Calculated properties

1. a-InGaZnO (In:Ga:Zn = 1:2:1), O atom (bonded to 2 In and 1 Ga; 3.03 Å from the defect) at interstitial H (charge +1; as a hydroxyl; nearest metals Ga at 2.5 Å, In at 2.7 Å, Zn at 2.7 Å, In at 2.9 Å and Ga at 2.9 Å): DFT-r2SCAN (remark: such values missed their lab check; a learned potential made the glass) C_Q(¹⁷O) 3.68 MHz, quadrupole asymmetry parameter η 0.22
2. argon–rhodium neutral-atom pair in isolation, lowest electronic state found, relative to the separate atoms: scalar-relativistic PBE0 (remark: not checked against measurements) interaction potential at an internuclear distance of 1.2 Å 46.48 eV, interaction potential at an internuclear distance of 1.3 Å 30.46 eV, interaction potential at an internuclear distance of 1.4 Å 19.98 eV, interaction potential at an internuclear distance of 1.5 Å 13.05 eV, interaction potential at an internuclear distance of 1.6 Å 8.473 eV, interaction potential at an internuclear distance of 1.8 Å 3.230 eV
3. vanadium aluminum carbide in P6₃/mmc, no. 194, Cu_V: DFT-r2SCAN (remark: not checked against measurements) E_sol(Cu), μ_Cu = E_bulk(Cu), μ_V = E_bulk(V) 2.53 eV
4. AlMeCl2 adsorbed on bare Co(0001), coverage 1.19 per nm², reacted: split into AlCH3 (on Co) and 2 × Cl (on Co), 2 Al-Cl bonds opened: r²SCAN+rVV10 shortest adsorbate–surface Al–Co distance 2.41 Å, shortest adsorbate–surface Cl–Co distance 2.33 Å
5. ruthenium metal in P6₃/mmc, no. 194, Ir on Ru's site at the top of the slip by 1/3[-12-10] on (10-10): DFT-r2SCAN iridium Bader net charge at the nearest site to the fault plane -0.44 e, d_min(Ir–X) at the site nearest the fault plane, X = any neighboring atom 2.586 Å, iridium Bader net charge away from the fault (bulk-like site) -0.43 e, nearest-neighbor distance of Ir far from the fault 2.651 Å, defect relaxation volume away from the fault, in the bulk-like region 0.6 Å^3
6. gas-phase ion-pair formation e⁻ + AlMe2(SiH3) → AlMe(SiH3)⁺ + CH3⁻ + e⁻: B2GP-PLYP-D3(BJ)//ωB97X-D3(BJ) (remark: not checked against measurements) thermodynamic threshold energy at 0 K 9.54 eV
7. B2 RuAl in Pm-3m, Zr on Ru's site: DFT-PBEsol (remark: not checked against measurements) ΔE^f (hydrostatic, ΔV/V_0 = -1.5%) 210 meV, ΔE^f (hydrostatic, ΔV/V_0 = +1.5%) -206 meV, E_f(ε) − E_f(0) for biaxial strain ε = -2% in the (001) plane 286 meV, E_f(ε) − E_f(0) for biaxial strain ε = +2% in the (001) plane -293 meV, change in defect formation energy at -1% strain under uniaxial stress along [100] 48 meV, change in defect formation energy at +1% strain under uniaxial stress along [100] -50 meV
8. reaction Ru(O)H₂(g) + e⁻ → RuH₂⁺(g, rearranged) + O⁻(g) + e⁻: ωB97M-V//ωB97X-D3(BJ) (remark: not checked against measurements; unsure, as CCSD(T) disagrees) thermodynamic threshold energy at 0 K 10.68 eV
9. disilicon dinitride oxide in Cmc2₁, no. 36, V_Si-O_N complex, charge -3, C1 symmetry, atom: the defect's O, with 2 Si as neighbours: PBEsol at r²SCAN's lattice Einstein frequency along the stiffest axis (all other atoms fixed) 1037 cm^-1
10. Si3Ge (P-4m2) with C on 2.08% of the Si sites (7.5×10²⁰ cm⁻³), ordered alloy, periodic array of neutral dopants, site beside 4 Si, at the undoped r2SCAN lattice, site symmetry -42m, no spin-orbit coupling: DFT-r2SCAN (remark: not checked against measurements; another form is close in energy, and other methods may prefer it) doping-induced valence band edge shift (aligned at the host cores) -0.008 eV, Bloch character retained by the valence band edge 96 %, projection of the VBM state onto C 1.6 %, conduction-band shift ΔE_c relative to the undoped crystal, aligned at the host cores -0.019 eV, unfolded spectral weight of the conduction band minimum 98 %, C contribution to the conduction band minimum 0.0 %
11. a-InGaZnO (In:Ga:Zn = 1:1:2), O atom (bonded to 2 Ga and 2 Zn; to 2 Ga and 1 Zn without the defect; 2.92 Å from the defect) at an O vacancy (charge 0; the missing O was bonded to 2 In and 2 Zn; nearest metals Zn at 1.7 Å, In at 2.2 Å, In at 2.6 Å, Zn at 3.0 Å and Ga at 3.1 Å): HSE06 on r²SCAN geometries (remark: such values missed their lab check; a learned potential made the glass) C_Q(¹⁷O) 3.23 MHz
12. CuAu-type In₀.₅Ga₀.₅As, V_In, an ordered alloy, in its lowest form at each charge: HSEsol (remark: not checked against measurements) relaxation volume (charge state -1, electron reservoir at the VBM) -28.5 Å^3, defect relaxation volume in charge state -1 at E_F = E_CBM -43.8 Å^3, slope of defect formation energy vs. (001) biaxial tensile strain, charge state -1, Fermi level at VBM 276 meV/%, slope of defect formation energy vs. tensile strain, uniaxial stress loading along tetragonal [100], charge -1, Fermi level at VBM 135 meV/%
13. iridium in Fm-3m, no. 225, O trapped at a vacancy, O next to 3 Ir, including the vacancy's formation, O taken from H2O with release of H2: DFT-r2SCAN (remark: not checked against measurements) energy of solution ΔE_sol (ZPE not included) 4.35 eV, ZPE-corrected solution energy 4.14 eV
14. gas-phase reaction BiH2(NEtMe) → BiH + HNEtMe: r²SCAN-D4//PBE0-D3(BJ) (remark: not checked against measurements; the products need a change of spin) one-step enthalpic barrier at 298 K 122.0 kJ/mol
15. a-Ta₂O₅ slab with 4.7 surface OH per nm², reaction MoO2Br2 → MoO2Br* + Br*, 1.27 nm² cell: r²SCAN+rVV10 (remark: not checked against measurements; one patch of a glass that a learned potential made; other bonds change too; the slab has a lower form) reaction energy to the adsorbed products relative to the separated reactants (annealed surface) -2.01 eV
16. monoclinic ZrO₂, space group P21/c, with Ce substituted on 6.25% of the cation sublattice, stress-free, one quasi-random Zr30Ce2O64 cell: DFT-PBEsol (remark: not checked against measurements) calculated energy band gap (counting any defect levels) 2.20 eV